- thermal ALD cycle Co(CO)3(NO) → purge → SiH3N(CH3)2 → purge for CoSi2 on the Si-terminated (111) surface of CoSi2, doses: 10 Pa for 2 s then 100 Pa for 10 s, with 5 s purges: a mean-field microkinetic model on r²SCAN+rVV10//rev-vdW-DF2 (worse than guessing on published processes) (remark: this model missed its lab check; the model has no sink for the precursor's carbon, so any that stays limits growth; saturation is unsure, as dense layers rebuild the surface; no growth of CoSi2, with solid Si3N4 favoured; that may be false, as this functional puts deposition too far uphill) net Co loading per cycle at T = 100 °C 0.00 atoms/nm², net Si loading per cycle at T = 100 °C 0.00 atoms/nm²
- thermal ALD of CoSi on Co/Si-terminated CoSi(100) from Co2(CO)8, then Si2Cl6, then H2, doses: 10 Pa for 2 s then 100 Pa for 10 s then 100 Pa for 10 s, with 5 s purges: a mean-field microkinetic model on optB88-vdW//rev-vdW-DF2 (worse than guessing on published processes) (remark: this model missed its lab check; growth from the precursor alone may be false; the model has no sink for the precursor's carbon, so any that stays limits growth; unlimited, CVD-like growth from an endless supply of gas, off the film's composition, with solid SiO2 favoured) net Co loading per cycle at T = 200 °C 7.1 atoms/nm², net Si loading per cycle at T = 200 °C 0.52 atoms/nm²